crystal & case & theory & remark & result \\
\hline
amorphous Ga-Zn mixed oxide with a molar Ga-to-Zn ratio of 1:5 & Zn atom (bonded to 4 O; 3.46 Å from the defect) at interstitial H (charge -1; as H on metal; nearest metals Zn at 1.6 Å, Zn at 2.7 Å, Zn at 2.8 Å, Zn at 3.0 Å and Zn at 3.2 Å) & r2SCAN & not checked against measurements; a learned potential made the glass; usually not the lowest form at this charge; includes a lasting rearrangement of the glass; without the cell's charged background, about 0.2 eV higher per unit of positive charge; with the core hole its sign may differ & Zn 1s XPS binding energy shift (initial-state approximation) referenced to the mean of all Zn sites in the defect-free film -0.15 eV; initial-state Zn 1s core-level binding energy shift relative to the same atom in the defect-free structure 0.05 eV \\
amorphous InGaZnO4 (cooled at 270 K/ps) & Zn atom (bonded to 3 O; to 4 O without the defect; 2.38 Å from the defect) at an O vacancy holding two H (charge +2; as one H on metal and a hydroxyl; the missing O was bonded to 1 In, 1 Ga and 2 Zn; nearest metals Ga at 1.8 Å, In at 2.1 Å, Zn at 2.4 Å, Zn at 2.5 Å and In at 3.5 Å) & r2SCAN & not checked against measurements; a learned potential made the glass; without the cell's charged background, about 0.2 eV higher per unit of positive charge; with the core hole its sign may differ & Zn 1s XPS binding energy shift (initial-state approximation) referenced to the mean of all Zn sites in the defect-free film 0.65 eV; initial-state Zn 1s core-level binding energy shift relative to the same atom in the defect-free structure 0.61 eV \\
amorphous In-Zn oxide (In:Zn = 2:1) & Zn atom (bonded to 4 O; 3.49 Å from the defect) at an O vacancy holding two H (charge +2; as one H on metal and a hydroxyl; the missing O was bonded to 2 In and 2 Zn; nearest metals In at 2.0 Å, Zn at 2.1 Å, In at 2.7 Å, Zn at 3.3 Å and Zn at 3.4 Å) & r2SCAN & not checked against measurements; a learned potential made the glass; without the cell's charged background, about 0.2 eV higher per unit of positive charge; with the core hole its sign may differ & Zn 1s XPS binding energy shift (initial-state approximation) referenced to the mean of all Zn sites in the defect-free film 0.11 eV; initial-state Zn 1s core-level binding energy shift relative to the same atom in the defect-free structure -0.20 eV \\
amorphous Ga-Zn mixed oxide with a molar Ga-to-Zn ratio of 2:1 & Zn atom (neighbours O at 1.89, 1.91, 2.05 and 2.05 Å; nearest metal Ga at 2.80 Å; 3.63 Å from the defect) at an O vacancy (charge +2; the missing O was bonded to 2 Ga and 2 Zn; nearest metals Ga at 1.8 Å, Zn at 2.3 Å, Zn at 2.6 Å, Ga at 2.6 Å and Zn at 3.0 Å) & r2SCAN & not checked against measurements; a learned potential made the glass; includes a lasting rearrangement of the glass; without the cell's charged background, about 0.2 eV higher per unit of positive charge; with the core hole its sign may differ & Zn 1s XPS binding energy shift (initial-state approximation) referenced to the mean of all Zn sites in the defect-free film 0.69 eV; initial-state Zn 1s core-level binding energy shift relative to the same atom in the defect-free structure 1.12 eV \\
amorphous oxide with a metal composition of In:Ga:Zn = 4:1:1 & Zn atom (bonded to 4 O; 2.44 Å from the defect) at an O vacancy holding two H (charge +2; as one H on metal and a hydroxyl; the missing O was bonded to 3 In and 1 Zn; nearest metals Zn at 1.9 Å, In at 2.1 Å, In at 2.2 Å, In at 2.4 Å and In at 3.6 Å) & r2SCAN & not checked against measurements; a learned potential made the glass; without the cell's charged background, about 0.2 eV higher per unit of positive charge; with the core hole its sign may differ & Zn 1s XPS binding energy shift (initial-state approximation) referenced to the mean of all Zn sites in the defect-free film 0.01 eV; initial-state Zn 1s core-level binding energy shift relative to the same atom in the defect-free structure 0.07 eV \\
amorphous In-Ga-Zn oxide (In:Ga:Zn = 2:2:1) & Zn atom (neighbours O at 1.99, 1.99, 2.07, 2.16 and 2.43 Å; nearest metal Ga at 2.75 Å), defect-free, quenched sample 6 & r2SCAN & not checked against measurements; a learned potential made the glass & Zn 1s XPS binding energy shift (initial-state approximation) referenced to the mean of all Zn sites in the defect-free film 0.15 eV \\
amorphous In-Ga-Zn oxide (In:Ga:Zn = 2:1:2) & Zn atom (bonded to 4 O; 3.60 Å from the defect) at interstitial H (charge +1; as a hydroxyl; nearest metals In at 2.5 Å, Zn at 2.7 Å, In at 2.8 Å, Ga at 2.9 Å and In at 3.1 Å) & r2SCAN & not checked against measurements; a learned potential made the glass; without the cell's charged background, about 0.2 eV higher per unit of positive charge; with the core hole its sign may differ & Zn 1s XPS binding energy shift (initial-state approximation) referenced to the mean of all Zn sites in the defect-free film 0.14 eV; initial-state Zn 1s core-level binding energy shift relative to the same atom in the defect-free structure 0.04 eV \\
amorphous In-Ga-Zn oxide (In:Ga:Zn = 1:1:2) & Zn atom (bonded to 4 O; 3.12 Å from the defect) at an O vacancy (charge 0; the missing O was bonded to 2 In and 1 Ga; nearest metals In at 2.0 Å, In at 2.4 Å, Ga at 2.6 Å, Zn at 3.1 Å and In at 3.8 Å) & r2SCAN & not checked against measurements; a learned potential made the glass; with the core hole its sign may differ & Zn 1s XPS binding energy shift (initial-state approximation) referenced to the mean of all Zn sites in the defect-free film -0.13 eV; initial-state Zn 1s core-level binding energy shift relative to the same atom in the defect-free structure -0.03 eV \\